formula  space group  case  method  remark  result
CH3O adsorbed on Ir(211)  -  slab cell with a surface area of 1.09 nm²  optB88-vdW//rev-vdW-DF2  the surface itself rearranges  adsorbate formation energy, averaged over all adsorbates at 12.8/nm², with respect to CH4(g), H2O(g) and H2(g) 1.53 eV
polar orthorhombic (Pca21) Hf0.5Zr0.5O2 with Y on 6.25% of the cation sites and compensating vacancies on 1.56% of the O sites  -  (111)-oriented film at -1% biaxial strain, single Hf15Zr15Y2O63 special quasirandom structure  PBEsol  not checked against measurements  computed band-gap energy (counting any defect levels) 3.4 eV
MoN  Pnma  vacancy-mediated Ti diffusion, on the Mo site, paired with a V_Mo, axes b < c < a  RPBE on r²SCAN geometries  not checked against measurements; the perfect host can distort, which makes this less sure; activation energies built on it missed their lab check  migration energy in the (100) plane 2.74 eV; upper bound on the 3D migration barrier 3.04 eV; energy of the highest solute–vacancy exchange transition state above the lowest-energy solute–vacancy pair 2.40 eV
C_Se in free-standing puckered monolayer SnSe  -  -  r²SCAN+rVV10  depends on the cell's size; one charge is never the lowest in HSE06 (negative U); an unsure charge correction; such values missed their lab check  double donor level (+2/+1) above Ev -0.17 eV; double donor level (+2/+1) below Ec 1.56 eV; CTL (+2/+1) w.r.t. vacuum -4.83 eV
polar orthorhombic (Pca21) Hf0.5Zr0.5O2 with Fe on 6.25% of the cation sites and compensating vacancies on 1.56% of the O sites  -  stress-free, one quasi-random Hf15Zr15Fe2O63 cell, uniform polarization reversal with oxygen crossing the cation planes, through Pbcm  r²SCAN+rVV10  -  mean anion displacement relative to the cations 0.714 Å; path-averaged Z* per anion -2.02 e
hydrogenated amorphous silicon-carbon alloy (a-SiC:H) with 42 at.% H (model composition Si40C44H60)  -  one N2 molecule, at the bottleneck found in one amorphous cell, encircled by 9 Si and 9 C atoms, centered 1.45 Å from the closest unperturbed network atom, N and H making the closest contact at 1.95 Å  r²SCAN+rVV10  not checked against measurements; the glass is a bond-switching model  percolation barrier for permeation through the glass, measured from the free gas 2.06 eV; percolation barrier for diffusion through the glass, measured from the deepest site 2.03 eV; ZPVE contribution to the permeation energy barrier 0.06 eV
amorphous SiO2 with 4.1 OH groups/nm²  -  F atom (in a molecule with no bond to the surface; bonded to C; one of 3 alike) of intact adsorbed CF3COOH, adsorbate coverage of 0.69 per nm²  PBEsol ΔSCF on r²SCAN+rVV10 geometries  not checked against measurements; one small patch, and a learned potential made the glass; the surface is metastable, as it has a lower form  EB(F 1s) − EB(F 1s, F bonded to C in CF3COOH gas) -0.84 eV
HCl adsorbed on hydroxylated bixbyite In2O3(111) with 3.4 × 10¹⁴ bridging OH per cm²  -  coverage 0.56 per nm², reacted: split into Cl (on In) and H (on O), 1 Cl-H bond opened  r²SCAN+rVV10  not checked against measurements; other products may be lower  reactive adsorption energy relative to the gas-phase molecule (negative = exothermic) -2.00 eV
gaseous Rh(C4H6)  -  name: (butadiene)rhodium  ωB97M-V without VV10//ωB97X-D3(BJ)  not checked against measurements  mean static electronic polarizability ⟨α⟩ 12.2 Å^3
gas-phase dissociative electron attachment e⁻ + GaMe2(NC4H8) → GaMe2⁻ + NC4H8  -  ligand: pyrrolidino  r²SCAN-D4//ωB97X-D3(BJ)  not checked against measurements  thermochemical threshold at 0 K 2.23 eV
missing silicon atom near the interface of pseudomorphic Si0.5Ge0.5 on Si(001)  -  0.7 Å inside Si, measured from interface 1, 1 Ge + 3 Si bonded  HISS  one site in one model; one charge is only metastable; a nearby site is lower; a lower state of another sort isn't counted; the same calculation in HSE06 missed its lab check  Fermi level position above the Si0.5Ge0.5 VBM where the stable charge state changes between +1 and 0 -0.07 eV
amorphous phase of In-Ga-Zn-O with 4:2:3 cation stoichiometry  -  O atom (bonded to 4 In at 2.08 to 2.24 Å), quenched sample no. 5, free of defects  HSE06 on r²SCAN geometries  such values missed their lab check; a learned potential made the glass  electric quadrupole coupling constant C_Q of the O-17 nucleus 2.15 MHz
gas-phase reaction P(SiH3)Cl2 → PCl2 + SiH3  -  -  ωB97M-V//PBE0-D3(BJ)  -  bond dissociation enthalpy at 298 K 257.8 kJ/mol; reaction Gibbs free energy at 298 K and 1 bar 211 kJ/mol; reaction Gibbs free energy at 500 K and 1 bar 178 kJ/mol; reaction Gibbs free energy at 700 K and 1 bar 147 kJ/mol
amorphous indium zinc oxide with an atomic In:Zn ratio of 5:1  -  In atom (bonded to 6 O; to 5 O without the defect; 3.94 Å from the defect) at an O vacancy (charge +2; the missing O was bonded to 2 In and 1 Zn; nearest metals In at 1.9 Å, Zn at 2.0 Å, In at 2.2 Å, In at 3.0 Å and In at 3.2 Å)  LAK on r²SCAN geometries  such values missed their lab check, which had only other elements; a learned potential made the glass; the structure isn't a minimum in HSE06  nuclear quadrupole interaction constant C_Q(¹¹⁵In) 192 MHz
an isolated pair of neutral Al and Ni atoms  -  lowest electronic state found, relative to the separate atoms  scalar-relativistic Hartree-Fock  not checked against measurements  interaction energy at a separation of 1.1 Å 36.40 eV; interaction energy at a separation of 1.2 Å 24.34 eV; interaction energy at a separation of 1.3 Å 16.76 eV; interaction energy at a separation of 1.4 Å 11.59 eV; interaction energy at a separation of 1.5 Å 8.181 eV; interaction energy at a separation of 1.6 Å 5.879 eV
HCOOH adsorbed on Rh(111) precovered with 6.0 CO per nm²  -  1.01 nm² cell  rev-vdW-DF2  this method missed its lab check on clean surfaces  adsorption energy ΔE_ads (exothermic negative) -0.99 eV
clean m-HfO2(-111)  -  C atom (in C5HF6O2; bonded to H and 2 C) of reacted hexafluoroacetylacetone (enol) (split into C5HF6O2 (on Hf) and H (on O)), adsorbate coverage of 0.76 per nm²  HSE06 ΔSCF on r²SCAN+rVV10 geometries  not checked against measurements; other products may be lower  C 1s CLS (ref. C bonded to H and 2 C in Hhfac gas) -1.47 eV
intermediate in the aqueous cleavage of the Si-N bond of Si(OH)2-NH in the ring Si(OH)2NH(SiH2NH) (a cluster model of silicon nitride) by HF with H3O⁺  -  3 further explicit waters, etchant at 1 mol/L, its parts already together, associative path; at this point: adduct  ωB97M-V/SMD//B3LYP-D4  -  bond order (Wiberg) of the Si–N linkage to the departing fragment 0.36; IAO charge on the central Si atom 1.87 e; partial charge on the leaving nitrogen from intrinsic atomic orbital analysis -0.96 e; Wiberg bond index (WBI) for the new Si-F bond 0.54
amorphous phase of In-Ga-Zn-O with 1:3:6 cation stoichiometry  -  O atom (neighbours Ga at 1.85 Å (which has 4 O), Zn at 1.97 Å (5 O), Zn at 1.99 Å (4 O), Zn at 2.19 Å (5 O); 2.39 Å from the defect) at interstitial H (charge 0; as H on metal; nearest metals Zn at 1.8 Å, Zn at 2.4 Å, Ga at 2.7 Å, Ga at 2.8 Å and In at 3.3 Å)  r2SCAN  a learned potential made the glass; the structure isn't a minimum in HSE06; this form is never the stable one in HSE06  local s spin magnetization inside the PAW sphere 0.006 electrons; np↑ − np↓ within the atomic PAW sphere 0.094 electrons
the gas-phase ion-pair formation e⁻ + SnF2Br2 → SnFBr2⁺ + F⁻ + e⁻  -  -  CCSD(T)//ωB97X-D3(BJ)  not checked against measurements  thermochemical threshold at 0 K 9.97 eV
gaseous ZrCpH⁻  -  quartet, anion of: (cyclopentadienyl)hydridozirconium  r²SCAN-D4//ωB97X-D3(BJ)  the doublet is spin-contaminated, so the true gap may differ much; a ground state's spin is unsure  relative electronic energy of the doublet state (quartet = 0) 0.17 eV
isolated Mn⁰–Pd⁰ atom pair  -  most stable electronic state found  scalar-relativistic r²SCAN  -  HOMO eigenvalue at an interatomic distance of 1.2 Å -3.64 eV; HOMO eigenvalue at an interatomic distance of 1.3 Å -3.73 eV; HOMO eigenvalue at an interatomic distance of 1.4 Å -4.05 eV; HOMO eigenvalue at an interatomic distance of 1.5 Å -3.98 eV; HOMO eigenvalue at an interatomic distance of 1.6 Å -3.93 eV; HOMO eigenvalue at an interatomic distance of 1.8 Å -4.24 eV
aqueous conversion of [Ti(OH)(H2O)5]³⁺ (octahedral, singlet) to [Ti(OH)(H2O)6]³⁺ (pentagonal bipyramidal, singlet)  -  stoichiometry completed with H₂O(l)  PBE0-D3(BJ)/SMD//B3LYP-D4 with no outer waters  not checked against measurements  ΔG° at 25 °C 16.9 kJ/mol
wurtzite AlN with Hf on 8.33% of the cation sites and C on 8.33% of the anion sites  -  stress-free, one quasi-random Al44Hf4C4N44 cell  r²SCAN+rVV10  -  ε⊥(0) relative to c at fixed strain 8.61; εzz (static, z ∥ c) at constant strain 13.18
amorphous form of InGaZnO4  -  O atom (neighbours Ga at 1.88 Å (which has 4 O), Zn at 1.97 Å (4 O), In at 2.06 Å (4 O); 2.78 Å from the defect) at an O vacancy (charge +2; the missing O was bonded to 3 In and 1 Ga; nearest metals Ga at 2.1 Å, In at 2.3 Å, In at 2.4 Å, In at 2.5 Å and Zn at 3.1 Å), spectrum broadened by 1 eV, photon energies calibrated using the experimental ZnO peak  LAK with a full core hole on r²SCAN geometries  such values missed their lab check; a learned potential made the glass; includes a lasting rearrangement of the glass  leading-edge position of the O K-edge XAS at σ_abs = 0.25 Mb 531.84 eV; center of mass of the O K-edge XAS spectrum between 528 and 548 eV 538.57 eV; position of the 1st of 2 absorption peaks at the O K edge 535.1 eV; O K-edge XAS peak position (peak 2 of 2) 537.7 eV
amorphous phase of In-Ga-Zn-O with 1:1:2 cation stoichiometry  -  O atom (bonded to 1 In, 1 Ga and 1 Zn at 1.84 to 2.12 Å), quenched sample no. 3, free of defects  HSE06 on r²SCAN geometries  such values missed their lab check; a learned potential made the glass  electric quadrupole coupling constant C_Q of the O-17 nucleus 3.82 MHz
WSi2  I4/mmm  free-standing 0.57 nm diameter [100] nanowire, wire stoichiometry W2Si4, 6 atoms in the 1D unit cell  RPBE on rescaled r²SCAN geometries  partly reconstructed from the ideal cut  electronic density of states at the Fermi energy, N(EF) 0.321 states/(eV atom)
unfunctionalized (10-10) face of ZnO in the wurtzite structure  -  C atom (in C6H18HfN3; bonded to 3 H and N; one of 6 alike) of the adsorbed product of the step Hf(NMe2)4 → Hf(NMe2)3* + NMe2*, adsorbate coverage of 0.75 per nm²  HSE06 ΔSCF on r²SCAN+rVV10 geometries  its lab check passed, but had no case like this; the product may have lower forms  C 1s binding energy (referenced to the vacuum level of the adsorbate-free surface, calibrated to one measured line) 290.81 eV
the gas-phase reaction MoBr4 + SiH4 → MoHBr3 + SiH3Br  -  -  transition-state theory on CCSD(T)//PBE0-D3(BJ)  not checked against measurements; oxidative addition wasn't searched  log10(k′/s⁻¹), with k′ the pseudo-first-order rate constant at 100 Pa co-reactant and 200 °C -7.3; log10(k′/s⁻¹), with k′ the pseudo-first-order rate constant at 100 Pa co-reactant and 300 °C -5.4; log10(k′/s⁻¹), with k′ the pseudo-first-order rate constant at 100 Pa co-reactant and 400 °C -4.0
amorphous In-Ga-Zn oxide (In:Ga:Zn = 5:1:3)  -  Zn atom (bonded to 4 O; 3.89 Å from the defect) at an O vacancy (charge +2; the missing O was bonded to 2 In and 1 Zn; nearest metals Zn at 2.0 Å, In at 2.4 Å, In at 2.5 Å, In at 3.4 Å and In at 3.5 Å)  LAK on r²SCAN geometries  such values missed their lab check; a learned potential made the glass  ⁶⁷Zn C_Q 18.6 MHz
WO3  P2_1/c  Ru at the W position  G0W0 from r²SCAN + r²SCAN relaxation energies  less sure for a partly filled d or f shell; a charge may not be stable; the host's gap is unsure; not converged with the cell's size; not checked against measurements  double donor level (+2/+1) above Ev 0.87 eV
amorphous Si3N4 with 4.3 NH2 and 4.3 NH per nm²  -  reaction Mo(CO)6 → MoC6O6(NH2)* (in which the surface's Si-N bond parts, with what it took from the surface in brackets) at a full inhibitor layer of acetic acid (bound by AcOH + NH2* → C2H3O2* + NH3; 4.3 per nm²), 1.16 nm² cell, gas at 10 Pa  transition-state theory on rev-vdW-DF2//r²SCAN+rVV10  not checked against measurements; its edge-sharing tetrahedra may be unusually reactive; one patch of a glass that a learned potential made; the slab has a lower form; with estimated vibrations  log k (base 10, k in s⁻¹) for the surface reaction from the adsorbed state at 250 °C -4.1